Computed values

- Si [Fd-3m], ordered alloy with C on 1 of 8 Si sites, neutral Si7C cell of symmetry P-43m, in shear on (111) along [11-2], other stresses relaxed: RPBE Cauchy shear stress at 1.4% shear strain 0.88 GPa, Cauchy shear stress at 3.5% shear strain 2.13 GPa, Cauchy shear stress at 7% shear strain 3.91 GPa, Cauchy shear stress at 10.5% shear strain 5.25 GPa, Cauchy shear stress at 14% shear strain 6.06 GPa, Cauchy shear stress at 17.5% shear strain 6.53 GPa
- elemental iron (Fe) [Im-3m], under (110)[1-11] shear, all other stress components relaxed: RPBE (remark: functionals differ widely for this metal) Cauchy shear stress at 19.2% shear strain 6.06 GPa, Cauchy shear stress at 21% shear strain 5.84 GPa
- calcium difluoride (CaF2) [Fm-3m], fluorite, sheared on the (111) plane in the [11-2] direction, all other stresses relaxed to zero: r2SCAN meta-GGA (remark: past the first instability in r2SCAN) Cauchy shear stress at 17.5% shear strain 8.29 GPa, Cauchy shear stress at 21% shear strain 9.51 GPa, Cauchy shear stress at 24.5% shear strain 10.1 GPa, Cauchy shear stress at 25.4% shear strain 10.0 GPa, Cauchy shear stress at 26.2% shear strain 9.92 GPa, Cauchy shear stress at 27.1% shear strain 9.87 GPa
- germanium (Ge) [Fd-3m], ordered alloy with Mg on 1 of 16 Ge sites, charge-neutral Ge15Mg cell with F-43m symmetry, sheared on the (111) plane in the [11-2] direction, remaining stresses relaxed to zero: r2SCAN meta-GGA Cauchy shear stress at 21% shear strain 4.42 GPa, Cauchy shear stress at 24.5% shear strain 4.65 GPa, Cauchy shear stress at 25.8% shear strain 4.66 GPa, Cauchy shear stress at 28% shear strain 4.62 GPa, Cauchy shear stress at 31.5% shear strain 4.54 GPa
- indium monophosphide (InP) [F-43m], ordered alloy with S on 1 of 8 P sites, charge-neutral In8P7S cell with F-43m symmetry, sheared on the (111) plane in the [11-2] direction, remaining stresses relaxed to zero: GGA-PBEsol Cauchy shear stress at 42% shear strain 2.22 GPa
- CoSi2 [Fm-3m], fluorite-type structure, under a constant hydrostatic pressure of 8 GPa, in shear on (001) along [110], other stresses relaxed, stress and strain counted from the hydrostatic state: RPBE (remark: past the first instability in r2SCAN) Cauchy shear stress at 14% shear strain 9.47 GPa
- aluminium (Al) [Fm-3m], under (111)[11-2] shear, all other stress components relaxed: GGA-PBEsol (remark: past the first instability in r2SCAN) Cauchy shear stress at 17.5% shear strain 3.29 GPa, Cauchy shear stress at 19.5% shear strain 3.36 GPa, Cauchy shear stress at 21% shear strain 3.31 GPa, Cauchy shear stress at 22.8% shear strain 3.20 GPa, Cauchy shear stress at 24.5% shear strain 3.00 GPa
- GaAs [F-43m], under a constant hydrostatic pressure of 4 GPa, in shear on (111) along [11-2], other stresses relaxed, stress and strain counted from the hydrostatic state: r2SCAN meta-GGA Cauchy shear stress at 1.4% shear strain 0.56 GPa, Cauchy shear stress at 3.5% shear strain 1.32 GPa, Cauchy shear stress at 7% shear strain 2.47 GPa, Cauchy shear stress at 10.5% shear strain 3.45 GPa, Cauchy shear stress at 14% shear strain 4.27 GPa, Cauchy shear stress at 17.5% shear strain 4.92 GPa
- zinc monoxide (ZnO) [P63mc], hexagonal wurtzite, shear plane (10-10), shear direction [-12-10], cell otherwise free to deform: RPBE Cauchy shear stress at 1.4% shear strain 0.57 GPa, Cauchy shear stress at 3.5% shear strain 1.43 GPa, Cauchy shear stress at 7% shear strain 2.81 GPa, Cauchy shear stress at 10.5% shear strain 4.11 GPa, Cauchy shear stress at 14% shear strain 5.27 GPa, Cauchy shear stress at 17.5% shear strain 6.25 GPa
- NiAl [Pm-3m], in shear on (110) along [1-11], other stresses relaxed: r2SCAN meta-GGA Cauchy shear stress at 1.4% shear strain 0.76 GPa, Cauchy shear stress at 3.5% shear strain 1.83 GPa, Cauchy shear stress at 7% shear strain 3.46 GPa, Cauchy shear stress at 10.5% shear strain 4.90 GPa, Cauchy shear stress at 14% shear strain 5.96 GPa, Cauchy shear stress at 17.5% shear strain 6.90 GPa
- aluminium nitride (AlN) [P63mc], ordered alloy with Ge on 1 of 8 Al sites, hexagonal wurtzite, P3m1-symmetric Al7GeN8 cell with no net charge, shear deformation in the (10-10)[-12-10] system, otherwise stress-free: r2SCAN meta-GGA (remark: run without spin, though a magnetic state lies lower at the highest stress) Cauchy shear stress at 17.5% shear strain 15.2 GPa, Cauchy shear stress at 21% shear strain 17.1 GPa, Cauchy shear stress at 24.5% shear strain 17.9 GPa, Cauchy shear stress at 28% shear strain 17.6 GPa
- moly disilicide (MoSi2) [I4/mmm], C11b crystal, shear plane (001), shear direction [100], cell otherwise free to relax: RPBE Cauchy shear stress at 1.4% shear strain 2.67 GPa, Cauchy shear stress at 3.5% shear strain 6.65 GPa, Cauchy shear stress at 7% shear strain 13.0 GPa, Cauchy shear stress at 10.5% shear strain 18.8 GPa, Cauchy shear stress at 14% shear strain 24.0 GPa, Cauchy shear stress at 17.5% shear strain 28.6 GPa